| crystal | system | theory | remark | energy difference between substitutional W and the most stable state of W there [eV] |
|---|---|---|---|---|
| W diffusion along the coincidence interface of Ru(0001) with Al-terminated α-Al2O3(0001) | lattices matched 3:1 by surface cells, in-plane rotation 30°, Al2O3 lattice strained to fit by -1.6% and -1.6% | r²SCAN | this method missed its lab check; an idealized interface; the cell's two interfaces act on each other across the thin layer | 0.00 |